Simulation summary

formula, symmetry, case, functional, remark, result, experimental value
rock-salt LaTe, Fm-3m, -1.5% biaxial strain in the (110) plane, PET-OMat-S (machine-learned potential), -, ΔE vs. the undeformed cell 3.980 meV atom⁻¹; mean in-plane normal stress in the tension-positive convention -1.302 GPa, -
BaCaRu2O6 (barium calcium ruthenium oxide), I-42m, -, MACE-MPA-0 (machine-learned potential), without LO-TO splitting, highest Γ-point phonon frequency 581 1/cm, -
BiSbN2Cl2, Cmmm, at 4.5 GPa, DFT-PBE, -, distance from N to its farthest first-shell neighbor 2.260 angstrom; change in cell volume -5.496 %, -
PdS2, Pbca, -0.8% biaxial strain in the (001) plane, PBE+D3(BJ), doubtful, DOS within ~0.4 eV of EF 0.167 states/eV per atom, -
aluminium tantalate (AlTaO4), Cmc2_1, "+3% uniaxial deformation along [001], cell otherwise fixed", DFT-PBE, -, calculated minimum direct energy gap 3.649 eV, -
scandium aluminate (ScAlO3), R3c, -, DFT-PBE, -, ΔEf -3.21 eV per atom, -
Ag3In3SnSb (silver indium tin antimonide), Pmm2, -, DFT-PBEsol, -, unit cell dimension a 4.382 angstrom; unit-cell parameter b 5.970 angstrom; c 7.036 angstrom; mass density 8.196 g/cm^3; average nearest-neighbor distance 2.894 angstrom, -
chlorargyrite (silver(I) chloride), -, shear strain of +1.5% between the [001] and [110] directions, DFT-PBE, doubtful, directionally averaged hole effective mass (harmonic mean) 0.735 mₑ, -
Ni4InGe (nickel indium germanide), P-6m2, -, BLYP, -, calculated band gap Eg 0.00 eV, -
zircon-type ZrSiO4, -, -3% uniaxial strain parallel to [110], DFT-PBE, -, static k value 13.4, "unstrained ZrSiO4 (zircon, I41/amd): static permittivity 12 (ceramic, approximate value)"
K2RbBiCl6, Fm-3m, -, HSE06@PBE, -, calculated band gap Eg 4.71 eV, -
matlockite-type BaFBr, -, -, PBEsol+D3, -, directionally averaged hole effective mass (harmonic mean) 1.035 mₑ, -
wurtzite aluminum antimonide, P6_3mc, "(0001) biaxial strain, ε = +1.6%", DFT-PBEsol, -, lowest optical phonon frequency at Γ (imaginary shown as negative) 44.50 1/cm, -
SnSi5C3Ge3, P3m1, -, DFT-PBE, -, ΔEf 0.39 eV per atom, -
Mg2GeSiN4, Pc, -0.75% uniaxial strain along [001], DFT-PBE, -, distance from Ge to its farthest first-shell neighbor 1.883 angstrom; average transverse strain 0.197 %, -
Co3Ni2Si10 (cobalt nickel silicide), R-3m, "(11-20) biaxial strain, ε = -1.6%", DFT-PBE, -, DOS within ~0.4 eV of EF 0.240 states/eV per atom; ΔE vs. the undeformed cell 6.747 meV atom⁻¹; mean in-plane normal stress in the tension-positive convention -5.341 GPa, -
Zn2SnGeO6, R3, "(0001) biaxial strain, ε = +1.5%", DFT (LDA), -, directionally averaged hole effective mass (harmonic mean) 3.452 mₑ; mean in-plane normal stress in the tension-positive convention 6.206 GPa, -
SnWO5 (tin tungsten oxide), Pm, "(001) biaxial strain, ε = +0.5%", DFT-PBEsol, -, distance from O to its farthest first-shell neighbor 2.160 angstrom; (001) out-of-plane strain -0.087 %, -
In4AlP4As, Imm2, -, DFT-PBEsol, -, atomic volume 24.8 Å^3/atom, -
InGaNSb, P3m1, -, DFT (LDA), -, DOS within ~0.2 eV of EF 0.215 states/eV per atom, -
westerveldite (iron arsenide), -, "(010) biaxial strain, ε = +1.2%", WC, -, largest local magnetic moment (spin contribution) 1.341 μ_B, "unstrained FeAs (MnP type, Pnma): ordered moment 0.51 μB (for Fe, double helix)"
hcp aluminum, -, shear strain of +3% between the [1-100] and [11-20] directions, DFT-PBE, doubtful: the differences between the cells may be largely numerical noise or rounding, DOS within ~0.2 eV of EF 0.418 states/eV per atom; mean magnitude of the group velocity on the Fermi surface 14.92 10⁵ m/s, -
CrNiF4, Cmmm, -, LAK, not the ground state, magnetic moment 0.67 μ_B/atom, -
Hf2TiNbN4, Pmmm, -, MACE-MPA-0 (machine-learned potential), -, ΔEf -1.59 eV per atom, -